Calculated properties

Formula, Space group, Case, Functional, Remark, Result, measured
CdS2SeZn2, #156, at the lattice parameters of MgZn2S2Se, PBEsol, -, static dielectric constant 9.5, -
ordered In0.25Ga0.25Al0.5N, #6, -, r²SCAN, -, lattice constant a 5.259 Å; lattice constant b 3.220 Å; lattice constant c 5.615 Å; density 5.144 g/cm³; mean distance to the nearest neighbour 1.924 Å; β of the conventional cell 90.13 °, -
ordered Mg0.5Zn0.5O, #166, under biaxial strain of +0.8% in the (0001) plane, PBEsol, -, strain normal to the (0001) plane -0.496 %, -
Pt3Ni4, C2/m, spins ferromagnetic, PBE, -, lattice constant a 11.41 Å; lattice constant b 2.695 Å; lattice constant c 6.411 Å; density 14.76 g/cm³; mean distance to the nearest neighbour 2.534 Å; β of the conventional cell 110.6 °, -
ordered In0.5Ga0.5Te, #108, -, SCAN, doubtful: it includes the strain energy of another functional's geometry, formation energy -0.29 eV/atom, -
ordered SrHf0.5Ti0.5O3, #225, "+2.4% biaxial strain parallel to (001), zero out-of-plane strain", PBEsol, -, "hole mass (harmonic mean over directions) 1.234 m_e; energy relative to the unstrained cell 18.19 meV/atom; mean in-plane stress, positive in tension 9.271 GPa", -
ZrOHCl, Pmm2, -1.6% biaxial strain in the (001) plane, PBE, -, lattice constant a 3.040 Å; lattice constant b 3.273 Å; lattice constant c 5.634 Å; density 4.256 g/cm³; mean distance to the nearest neighbour 1.693 Å; strain normal to the (001) plane 1.026 %, -
Ag2HfO6W, #5, -, PBE, -, formation energy -1.92 eV/atom, -
Ge2PbSi, #25, -, RPBE, doubtful, density of states within about 0.2 eV of the Fermi level 0.092 states/eV per atom, -
S4Se3Zn7, #160, under biaxial strain of +1.2% in the (0001) plane, PBEsol, -, "energy relative to the unstrained cell 2.386 meV/atom; mean in-plane stress, positive in tension 1.694 GPa", -
thortveitite-type Mn2O7V2, -, -, PW91, -, magnetic moment 0.91 μB/atom, -
zinc-blende AsGa, -, -, PBE, -, theoretical smallest direct gap 0.153 eV, "band gap = 1.42 eV (cubic, direct)"